r²SCAN gives B1 Mo1 in I4_1/amd, tetragonal a density of 8.613 g/cm³, a mean distance to the nearest neighbour of 2.089 Å, a lattice constant a of 3.115 Å, a lattice constant c of 16.97 Å and a mean distance from the Mo site to its 7 nearest neighbours of 2.346 Å. In experiments on it, the density is 8.77 g/cm³ (α, tetragonal) and a = 3.11 Å (B1 Mo1 type).

r²SCAN predicts that YAu2As2 in P-3m1 has a density of 9.760 g/cm³, a mean distance to the nearest neighbour of 2.653 Å, a lattice constant a of 4.399 Å, a lattice constant c of 6.424 Å and a mean distance from the Au site to its 4 nearest neighbours of 2.610 Å.